Simulation summary

PET-MAD-S 1.6+D3(BJ) (machine-learned potential) run on Ag2ZnSnSTe3 (Cm), +2% biaxial strain in the (001) plane, other dimensions held finished: E_strain = 6.914 meV per atom, direction-averaged in-plane stress σ_ip (positive for tension) = 1.815 GPa
r2SCAN run on K4Ta3NbO12 (Im-3m), -1% biaxial strain in the (111) plane finished: E_strain = 3.248 meV per atom, direction-averaged in-plane stress σ_ip (positive for tension) = -3.855 GPa
GFN1-xTB (tight binding) run on Al3GaBP5 (Cm, No. 8), uniaxial [001] strain of -1% finished: E_strain = 0.484 meV per atom, uniaxial stress (tension positive) = -0.799 GPa
PBEsol run on HfZrAg8 (C2/m), +2.4% uniaxial strain along [100] (remark: doubtful) finished: E_strain = 3.345 meV per atom
PET-OMat-S (machine-learned potential) run on Al3GaO4 (C2), +1% biaxial strain in the (001) plane finished: E_strain = 2.380 meV per atom, direction-averaged in-plane stress σ_ip (positive for tension) = 2.835 GPa
PBEsol run on InGa5AsSb5 (P3m1, No. 156), uniaxial [0001] strain of +1.2% finished: E_strain = 1.078 meV per atom, uniaxial stress (tension positive) = 1.119 GPa
SevenNet-0 (machine-learned potential) run on MgCd3SSe3 (P3m1, No. 156), (0001) plane strained biaxially by -3% finished: E_strain = 12.64 meV per atom, direction-averaged in-plane stress σ_ip (positive for tension) = -2.355 GPa
PET-MAD-S 1.6 (machine-learned potential) run on MnPdN2 (I-42d, No. 122), uniaxial [100] strain of -1.2% finished: E_strain = -1.267 meV per atom, uniaxial stress (tension positive) = 0.829 GPa
PBEsol run on ScAgV2O7 (C2, No. 5), uniaxial [100] strain of -0.8% finished: E_strain = 0.238 meV per atom, uniaxial stress (tension positive) = -0.615 GPa
GFN1-xTB (tight binding) run on In2Al2NAs3 (Pmm2, No. 25), uniaxial [001] strain of +2% (remark: doubtful: it relaxed to a cell whose proportions differ from the given one's by over 8%) finished: E_strain = 0.402 meV per atom, uniaxial stress (tension positive) = 0.313 GPa
LDA run on Cu2CdGeTe4 (I-42m, No. 121), +1.5% [110]/[001] shear strain finished: E_strain = 0.560 meV per atom, shear component of the stress tensor = 0.448 GPa
PBEsol run on Cd3Zn2Te5 (Cm, No. 8), (100) plane strained biaxially by -0.8% finished: E_strain = 1.018 meV per atom, direction-averaged in-plane stress σ_ip (positive for tension) = -0.589 GPa